Simulation summary

* trigonal Br2La2Pb [P-3m1, No. 164]: HSEsol volume per atom 35.5 A^3/atom
* monoclinic Cu2GeHgS3Te [Cm, No. 8]: HSE06 volume per atom 22.2 A^3/atom
* cubic Au3NaO4 [Pm-3n, No. 223]: r²SCAN volume per atom 13.0 A^3/atom
* tetragonal BiNd2O2 [I4/mmm, No. 139]: r²SCAN volume per atom 22.5 A^3/atom